Calculated properties

Crystal; Space group; Functional; Result
trigonal PdZrF₆; P3̄1c, No. 163; HSE06; theoretical least direct gap 4.36 eV
cubic Ti₆PdGe; Pm3̄, No. 200; r2SCAN; "interband ε2 (3 eV) 12; interband ε2 (5 eV) 8.9"
monoclinic Rb₂YNpS₄; P2/m, No. 10; r2SCAN+rVV10; electron effective mass 0.60 m_e
tetragonal CeOSe; P4/nmm, No. 129; r2SCAN; "nearest neighbours (Ce–O) 2.34 Å; nearest neighbours (Ce–Se) 3.08 Å"
orthorhombic LaRhPd₄; Cmmm, No. 65; r2SCAN; "mean Bader basin volume (La) 20.7 Å³; mean Bader basin volume (Rh) 18.1 Å³; mean Bader basin volume (Pd) 17.6 Å³"
triclinic CuCo₂(AsO₄)₂; P1̄, No. 2; r2SCAN+U; "mean Bader charge (Cu) 1.26 e; mean Bader charge (Co) 1.46 e; mean Bader charge (As) 2.82 e; mean Bader charge (O) -1.23 e"
tetragonal LiCmTiO₄; P4/nmm, No. 129; r2SCAN; formation energy -3.23 eV/atom
orthorhombic Y₄PtAg₃; Pmm2, No. 25; r2SCAN; theoretical band gap 0.00 eV